DFT results

1. K2PdCl4 in P4/mmm: r²SCAN+rVV10 Pd–Cl nearest-neighbor distance 2.32 Å, K–Cl nearest-neighbor distance 3.19 Å
2. MnPdTe₃ in No. 6: r²SCAN+rVV10 Mn–Te nearest-neighbor distance 2.64 Å, Pd–Te nearest-neighbor distance 2.65 Å
3. CaSc₂Cu₉ in No. 166: r2SCAN nearest-neighbour Cu–Cu distance 2.46 Å, Sc–Cu nearest-neighbor distance 2.89 Å, Ca–Cu nearest-neighbor distance 2.90 Å
4. RbMnVI6 in C2: r²SCAN+U+rVV10 V–I nearest-neighbor distance 2.76 Å, Mn–I nearest-neighbor distance 2.88 Å, Rb–I nearest-neighbor distance 3.57 Å
5. FrCuPuS₃ in No. 63: r²SCAN+rVV10 Cu–S nearest-neighbor distance 2.29 Å, Pu–S nearest-neighbor distance 2.69 Å, Fr–S nearest-neighbor distance 3.55 Å
6. Cs₂Ni₃Te₄ in No. 69: r²SCAN+rVV10 Ni–Te nearest-neighbor distance 2.50 Å, Cs–Te nearest-neighbor distance 3.83 Å
7. Tl₂Cu₂NpS₄ in No. 12: r2SCAN Cu–S nearest-neighbor distance 2.31 Å, Np–S nearest-neighbor distance 2.70 Å, Tl–S nearest-neighbor distance 3.18 Å
8. V₅Ru in No. 65: r2SCAN nearest-neighbour V–V distance 2.55 Å, V–Ru nearest-neighbor distance 2.57 Å
9. Pb₃CdCl₈ in No. 21: r²SCAN+rVV10 Cd–Cl nearest-neighbor distance 2.63 Å, Pb–Cl nearest-neighbor distance 2.85 Å
10. SrCa₂WN₄ in No. 31: r2SCAN W–N nearest-neighbor distance 1.85 Å, Ca–N nearest-neighbor distance 2.28 Å, Sr–N nearest-neighbor distance 2.43 Å
11. Na₅SnAs₃ in No. 14: r2SCAN Sn–As nearest-neighbor distance 2.60 Å, Na–As nearest-neighbor distance 2.92 Å
12. CsHgPO₄ in No. 62: r2SCAN P–O nearest-neighbor distance 1.53 Å, Hg–O nearest-neighbor distance 2.06 Å, Cs–O nearest-neighbor distance 3.08 Å
13. YNbNi₂Sn₂ in No. 31: r2SCAN Nb–Ni nearest-neighbor distance 2.42 Å, Ni–Sn nearest-neighbor distance 2.53 Å, Y–Ni nearest-neighbor distance 2.72 Å
14. LaPdSiN in No. 129: r2SCAN Si–N nearest-neighbor distance 1.74 Å, Pd–Si nearest-neighbor distance 2.42 Å, La–N nearest-neighbor distance 2.43 Å
15. La₄AuSn in No. 11: r2SCAN La–Au nearest-neighbor distance 2.94 Å, nearest-neighbour La–La distance 3.26 Å, La–Sn nearest-neighbor distance 3.34 Å
16. TiNbMn in No. 107: r2SCAN Nb–Mn nearest-neighbor distance 2.60 Å, Ti–Mn nearest-neighbor distance 2.60 Å